Simulation summary

crystal	method	remark	energy barrier for Ni interstitial or interstitialcy migration along [10-1-1] [eV]
nickel diffusion along the (10-12)[1-210] symmetric tilt grain boundary in hexagonal close-packed ruthenium	RPBE	the same calculation in r2SCAN missed its lab check; may depend on the cell's width	2.26